Crystal; Space group; System; Method; Remark; Result
trigonal Sn₂ZrS₂Se₄; P3m1; -1.2% uniaxial strain parallel to [0001]; HSE06+D3(BJ); -; minimum optical phonon frequency ω_min at the Γ point (imaginary modes negative) 27.48 cm⁻¹
NbWS3Te; P3m1; -; rVV10; -; bulk modulus 54 GPa
orthorhombic ordered PbSe₀.₅Te₀.₅; Pmm2; +1.6% uniaxial strain parallel to [010]; DFT-LDA; without LO-TO splitting; highest-frequency Γ mode without LO–TO splitting 94 cm⁻¹
rhombohedral molybdenum tungsten boride (Mo₂WB₆); R3̄m; -; WC; doubtful: it includes the strain energy of another functional's geometry; alloy formation enthalpy from the P6/mmm parent compounds MoB₂ and WB₂ -13.09 meV atom⁻¹